## Pd2InO4 in C2/c, No. 15, Ga atom occupying an In lattice site, 1 in every 4 substituted
r2SCAN+rVV10 results
electronic DOS in a window of about ±0.4 eV centered on the Fermi energy: 0.293 states/eV per atom

## SrLaPt2P2 in P63/mmc
hybrid DFT (HSE06) results
electronic DOS in a window of about ±0.4 eV centered on the Fermi energy: 0.221 states/eV per atom

## Y2RuCoSi2 in P-4m2, No. 115, neutral Co-on-Y antisite, 24-site supercell
HSEsol results
electronic DOS in a window of about ±0.4 eV centered on the Fermi energy: 0.400 states/eV per atom
spin polarization near the Fermi level: -12.27 %
net spin magnetisation per cell: 2.212 μ_B
highest spin moment of any atom: 2.081 μ_B

## Cs2NbClI5 in I4mm, No. 107, K atom occupying a Cs lattice site, 12.5% K-doped
hybrid DFT (HSE06) results
electronic DOS in a window of about ±0.4 eV centered on the Fermi energy: 0.333 states/eV per atom